Calculated properties

crystal & system & functional & remark & reaction barrier with respect to the adsorbed reactant [eV] & barrier for the reverse step, starting from the adsorbed products [eV] \\
\hline
Si(111) with one H on each top Si atom & etch step (*Si)SiCl3 + Cl(g) → *Si• + SiCl4(g) (Cl• breaking the last Si-Si back bond), A = 1.15 nm² per surface cell & HSE06-D3(BJ)//r2SCAN+rVV10 & this method missed its lab check on barriers; a barrierless path may exist; a lower path may exist; its electronic state is in doubt; semilocal DFT tends to lower or remove radicals' barriers; the saddle covers only part of the step; the saddle may be that of another motion & -0.02 & 1.61 \\